DFT results

Crystal & System & Method & Remark & Change in adsorption energy relative to the clean surface (positive = weaker binding) [eV] \\
\hline
MoOCl$_{4}$ on Mo(110) with 10.7 preadsorbed CO per nm² & A = 1.12 nm² & optB88-vdW//rev-vdW-DF2 & the same calculation in rev-vdW-DF2 missed its lab check on clean surfaces; a pose with a barely broken bond is lower; an adsorbed state may be short-lived; it may split as it lands; it binds differently on the clean surface & 5.46 \\
Ru(CO)$_{4}$ adsorbed on O-precovered Ru(0001) with 10.1 O atoms per nm² & A = 1.59 nm² & optB88-vdW//rev-vdW-DF2 & the same calculation in rev-vdW-DF2 missed its lab check on clean surfaces; a ligand is bound by another atom than usual; an adsorbed state may be short-lived; it may split as it lands; the clean surface's cell may differ in width & 1.30 \\